DFT results

| formula | space group | functional | result |
|---|---|---|---|
| AuBi | Cmcm | r²SCAN | minimum Au–Au interatomic distance 2.91 Å; distance between the nearest gold and bismuth atoms 2.92 Å |
| ZnAs | Cm | r²SCAN | interband part of Im ε(ω) at a photon energy of 0.5 eV 2.1; interband part of Im ε(ω) at a photon energy of 0.75 eV 3.2; interband part of Im ε(ω) at a photon energy of 1 eV 4.1; interband part of Im ε(ω) at a photon energy of 1.25 eV 5.0; interband part of Im ε(ω) at a photon energy of 1.5 eV 6.0; interband part of Im ε(ω) at a photon energy of 2 eV 11 |
| Dy2Ni12As7 | P-6 | r²SCAN | average Bader volume of Dy 15.3 Å³; average Bader volume of Ni 11.5 Å³; average Bader volume of As 16.4 Å³ |
| YRh4Al8 | I4/mmm | r²SCAN | ΔH_f -0.9 eV atom⁻¹ |